First-principles data

The band of the antisymmetric Si-H stretch of SiH3 bonded to Ge (one mode per cell) at the reacting site before the step SiH3* → SiH* + H2(g) (at two bonded surface atoms (Ge-SiH3 and Ge-H)) on otherwise H-terminated Si(110) (cell covering 1.3 square nanometres) was studied in r2SCAN+rVV10 (remark: not checked against measurements; this method's intensities are noisy on Si and Ge, and weak ones by twofold or more), where its infrared intensity (per cell, field normal to the surface) equals 0.1 km/mol.
The band of the O-H stretch of OH bonded to Si (2 modes per cell) at the reacting site before the step O-H* + SiMe2(NMe2)2 → O-SiMe2(NMe2)* + HNMe2 on α-cristobalite SiO2(101) with 4.9 single silanols per nm² (1.6 nm² cell) was studied in r2SCAN+rVV10 (remark: not checked against measurements), where its infrared intensity (per cell, field normal to the surface) equals 8.3 km/mol.
Within rev-vdW-DF2, the band of the bend of NH bonded to two Si (mixed with the antisymmetric Si-N stretch of NH bonded to two Si; the higher in wavenumber of 2 such; 9 modes per cell) on β-phase Si$_3$N$_4$ (0001) surface with areal densities of 6.0 NH$_2$/nm² and 6.0 NH/nm² (cell covering 1.5 square nanometres) (remark: not checked against measurements) is found to have an infrared intensity (per cell, field normal to the surface) of 110 km/mol.